Calculated properties

crystal & space group & case & method & remark & substitution energy [eV] \\
\hline
4H-Ag & - & Pt on a lattice site (site 2 of 2), 1 in 36 & LDA & doubtful: it includes the strain energy of another functional's geometry & 0.15 \\
ordered W$_{0.25}$Mo$_{0.75}$N & P$\bar{3}$m1, no. 164 & Ru substitutional on Mo (site 2 of 2), 1 in 12 & rev-vdW-DF2 & doubtful: it includes the strain energy of another functional's geometry & 1.95 \\
ordered PtSSe$_{0.5}$Te$_{0.5}$ & P3m1, no. 156 & Sb substitutional on Se, 1 in 4 & rev-vdW-DF2 & - & -0.19 \\
Li2MgBi & P4/mmm & Pb substituting for Bi, 1 in 8 & PBE & - & 0.68 \\
A-La$_2$O$_3$ & - & P substitutional on O (6-fold site), under +1.5% of biaxial strain in the (0001) plane, 1 in 18 & SevenNet-0 (machine-learned potential) & - & 4.86 \\
CuInS$_2$ & P6$_3$/mmc, no. 194 & Zn substitutional on In, 1 in 8 & SCAN & doubtful: it includes the strain energy of another functional's geometry & 1.15 \\
O$_4$PtRh & P3m1, no. 156 & P substitutional on O (site 2 of 4), 1 in 16 & r2SCAN & doubtful: it includes the strain energy of another functional's geometry & 1.87 \\
AlGa$_2$In$_3$N$_6$ & Cm, no. 8 & Ge substitutional on Ga (site 1 of 2), 1 in 6 & PBEsol & - & 1.14 \\
bcc Ta & - & Sn on a lattice site, 1 in 32 & r²SCAN+rVV10 & doubtful: it includes the strain energy of another functional's geometry & -0.22 \\
HfSSe & P3m1, no. 156 & Al substitutional on Hf (site 1 of 2), 1 in 8 & r2SCAN & doubtful: it includes the strain energy of another functional's geometry & 3.31 \\
Hf$_2$N$_5$NbTi$_2$ & R3m, no. 160 & Sb substitutional on Nb, 1 in 4 & PBEsol & - & 6.14 \\
hexagonal GeSb$_4$Te$_7$ & P$\bar{3}$m1, no. 164 & Br substitutional on Te (site 3 of 4), 1 in 21 & PET-MAD-S 1.6 (machine-learned potential) & doubtful: it includes the strain energy of another functional's geometry & -0.49 \\
ordered MoS$_{0.5}$Se$_{1.5}$ & P3m1, no. 156 & P substitutional on S (site 2 of 2), 1 in 6 & SevenNet-l3i5+D3(BJ) (machine-learned potential) & - & 0.85 \\
α-CdIn$_2$Se$_4$ & - & Ag substitutional on Cd, 1 in 4 & PET-OMat-S (machine-learned potential) & - & 1.52 \\
ordered W$_{0.5}$Mo$_{0.5}$S$_2$ & P$\bar{6}$m2, no. 187 & Nb substitutional on Mo, 1 in 4 & PBE & doubtful: it includes the strain energy of another functional's geometry & -0.52 \\
AlB$_2$N$_3$ & I$\bar{4}$m2, no. 119 & Cd substitutional on Al, 1 in 5 & PBEsol & - & 6.31 \\
ordered Ge$_{2.5}$Si$_{0.5}$N$_4$ & R$\bar{3}$m, no. 166 & B substitutional on Ge (4-fold site), 1 in 10 & PBEsol & - & 1.94 \\
Ti4AlC2Sb & P-6m2 & Ga substituting for Al, 1 in 4 & PBEsol & - & -0.25 \\
PtS$_4$Se$_2$Sn$_2$ & - & P substitutional on Se in a sheet, 1 in 6 & PBE & - & 1.18 \\
ordered In$_{0.5}$Ga$_{0.5}$S$_{0.5}$Se$_{0.5}$ & - & Cd substitutional on In in a sheet, 1 in 9 & MACE-MPA-0 (machine-learned potential) & - & 0.41 \\
C$_3$Ti$_2$Zr & P$\bar{3}$m1, no. 164 & P substitutional on C (next to 3 Ti and 3 Zr), 1 in 12 & r2SCAN & - & 0.68 \\
GaIn$_5$S$_6$ & - & Ge substitutional on In (site 2 of 3) in a sheet, 1 in 15 & PBE+D3 & doubtful: it includes the strain energy of another functional's geometry & 1.38 \\
L21 MnNi$_2$Sb & - & Pd substitutional on Ni, 1 in 16 & LDA & doubtful: it includes the strain energy of another functional's geometry & -0.06 \\
BiISe & Pnma, no. 62 & Pb substitutional on Bi, 1 in 8 & MACE-MPA-0 (machine-learned potential) & - & -0.10 \\